compound; symmetry; method; r2SCAN electron-phonon resistivity at 300 K in the lowest-resistivity direction [uOhm cm]; ratio of the largest to the smallest principal resistivity calculated with r2SCAN; r2SCAN electron-phonon resistivity at 77 K in the Ziman approximation [uOhm cm]; temperature coefficient of resistivity (TCR) due to electron-phonon scattering at 300 K, calculated with r2SCAN [% per K]; Drude scattering time τ at 300 K [fs]; ħω_p (r²SCAN) [eV]
B4CNTi4; R-3m; r²SCAN; 13.94; 1.51; 0.81; 0.495; 13.3; 4.53